1. wurtzite AlN with Mg on 8.33% of the cation sites and Ti on 8.33% of the cation sites, stress-free, one quasi-random Al40Mg4Ti4N48 cell: HSE06 on r2SCAN+rVV10 geometries (remark: this method missed its lab check) calculated energy band gap (counting any defect levels) 3.21 eV
2. polar orthorhombic (Pca21) ZrO2 with Sr on 6.25% of the cation sites and compensating vacancies on 3.12% of the O sites, with the dopants filling adjacent cation planes in turn, normal to the polar phase's b axis, stress-free, Zr30Sr2O62 cell: DFT-PBEsol (remark: not checked against measurements) calculated energy band gap (counting any defect levels) 3.43 eV